{"compound": "Al2Ru6Nb3Ti", "space_group": "#164", "method": "PET-OMat-S (machine-learned potential)", "elastic tensor component C44 [GPa]": 102.6, "Poisson's ratio (Hill)": 0.297, "longitudinal acoustic velocity (polycrystalline average) [km/s]": 6.231, "polycrystalline shear wave velocity [km/s]": 3.347, "elastic-constant Debye temperature TD [K]": 450.6}